Simulation summary

MgMn2F6 [R-3] was studied in LDA+U, where its largest spin moment on one atom equals 4.555 μB. Within r2SCAN, a neutral Co-on-V antisite in ZrVCo4 [F-43m] (24-atom cell) is found to have a mean outward shift of the defect site's first shell of neighbours of -0.022 Å and a largest shift of a host atom of 0.063 Å. Within PET-OMAD-S (machine-learned potential), V_Ca^{×} in Ca6Sn2O [P-3m1, No. 164] (relative to the pure elements, supercell of 27 atoms) is found to have a formation energy of 0.9 eV. Within sX-LDA, a sheet of NpOI [P4/nmm, No. 129] (2L) is found to have a magnetic moment of 1.3 μB per atom. Within GAM, a (101) film of Ti4SiBi2 (about 9 Å thick, orientation given in the ordered crystal's axes, with hafnium in place of the outermost titanium) is found to have a density of states within about 0.2 eV of the Fermi level of 1.200 states/eV per atom. LaYSeS [R3m] was studied in PBEsol, where its elastic Debye temperature equals 302.5 K. MgBeHg6S8 [F-43m, No. 216] was studied in AM05 (remark: doubtful: it includes the strain energy of another functional's geometry), where its formation energy equals -0.4 eV per atom. Br_S (next to 2 Cd and 2 Zn) in Mg2CdZn3S6 [Cm, No. 8] (sublattice concentration 1/12) was studied in r2SCAN, where its lattice constant a equals 20.77 Å, its lattice constant b equals 3.917 Å, its lattice constant c equals 6.497 Å, its mean distance from the doped site to its 4 nearest neighbours equals 2.804 Å and its change in volume per atom equals 2.411 %. Within PBEsol, a neutral Ag-on-Al antisite (site 1 of 3) in AgAl6 [R-3m] (28-atom cell, Ag-rich) (remark: doubtful) is found to have a formation energy of 0.1 eV. The (010) surface of Ag2CdSiS3Te [Cm] (11.8 Å film) was studied in HSE06, where its calculated band gap equals 2.3 eV. Within TASK, V_Al^{×} in MnAlSi [Pnma, No. 62] (supercell size: 24 atoms) (remark: doubtful: the moment doesn't fit the electron count, so bands are partly filled on this k-mesh) is found to have a net spin moment of the cell of 13.22 μB and a largest spin moment on one atom of 2.446 μB. Within vdW-DF3-opt2, Ga_Si (6-fold site) in Sc2ZrNi4Si4 [Immm, No. 71] (sublattice concentration 1/16) is found to have a density of states within about 0.4 eV of the Fermi level of 0.543 states/eV per atom. The (10-10) facet of Fe6Co5Ni [P-3m1, No. 164] (6.9 Å thick film) was studied in PBEsol, where its density of states within about 0.2 eV of the Fermi level equals 0.798 states/eV per atom and its spin polarisation near the Fermi level equals -59.57 %. Within r2SCAN, ZrTi3Ni4In2Sb2 [C2, No. 5] is found to have a hole mass (harmonic mean over directions) of 0.854 m_e and an energy of mixing from Ti2Ni2InSb and Zr2Ni2InSb in the I-42d structure of 13.30 meV/atom. A neutral Ga interstitial in BaGa [P63/mmc] (24-atom cell) was studied in optB88-vdW (remark: doubtful), where its density of states within about 0.4 eV of the Fermi level equals 0.804 states/eV per atom. Hf_Pt in PtTe2 [P-3m1, No. 164] (sublattice concentration 1/9) was studied in r2SCAN-L, where its density of states within about 0.4 eV of the Fermi level equals 0.369 states/eV per atom. Within r2SCAN, Co2NiCu5 [Pmm2, No. 25] is found to have a lattice constant a of 2.492 Å, a lattice constant b of 4.104 Å and a lattice constant c of 8.746 Å. V_Ba^{×} (6-fold site) in Ba2Cd2Sb3 [C2/m, No. 12] (supercell size: 28 atoms) was studied in PBEsol (remark: doubtful: it relaxed to a cell whose proportions differ from the given one's by over 8%), where its density of states within about 0.4 eV of the Fermi level equals 0.386 states/eV per atom. V_Sc^{×} in YScSn [P4/nmm, No. 129] (supercell size: 24 atoms) was studied in BLYP, where its density of states within about 0.4 eV of the Fermi level equals 1.174 states/eV per atom. Within MACE-MPA-0 (machine-learned potential), TaNbCr2B4 [Cm] is found to have a bulk modulus of 286 GPa. Within HSE06, FeIrGa [P-62m] is found to have a magnetic moment of 1.2 μB per atom. Within HSE06+D3(BJ), Bi_Mo in W2TiMoS8 [P3m1, No. 156] (sublattice concentration 1/4) (remark: doubtful: it includes the strain energy of another functional's geometry) is found to have a substitution energy of 6.9 eV. Si_Bi in KBiO2 [C2/c, No. 15] (sublattice concentration 1/8) was studied in vdW-DF-cx (remark: doubtful: it includes the strain energy of another functional's geometry), where its substitution energy equals -2.8 eV. Ta2Mn [I4/mmm, No. 139] was studied in r2SCAN+rVV10, where its volume equals 15 Å³ per atom. Within HISS, the (0001) facet of CuAl4 [R-3m, No. 166] (11.1 Å thick film) is found to have a work function of 4.0 eV. Within PET-OMat-S+D3(BJ) (machine-learned potential), HgCd2SSe2 [P1, No. 1] is found to have a volume of 28 Å³ per atom. Within PET-MAD-S 1.6 (machine-learned potential), the (110) surface of Tl2Pb2Se3 [C2/m] (4.1 Å film) is found to have a surface energy of 0.3 J/m². P_O in NiAl2O4 [I41/amd, No. 141] (sublattice concentration 1/16) was studied in PBEsol (remark: doubtful: the result may have an error that comes from the set-up or the analysis), where its mean distance from the doped site to its 4 nearest neighbours equals 2.246 Å. Within r2SCAN+rVV10, the (110) facet of NbPd2 [I4/mmm, No. 139] (9.4 Å thick film) is found to have a density of states within about 0.2 eV of the Fermi level of 0.710 states/eV per atom. The (001) facet of Cu4MnSe4 [I-42m, No. 121] (5.6 Å thick film) was studied in HSE06, where its magnetic moment equals 0.3 μB per atom. Within PBEsol, Ga3BP4 [Pmm2, No. 25] (remark: doubtful) is found to have a static dielectric constant of 13. Within r2SCAN+rVV10, the (110) facet of Pb3Sn2SeTe4 [I4/mmm, No. 139] (9.5 Å thick film) is found to have a calculated band gap of 0.6 eV.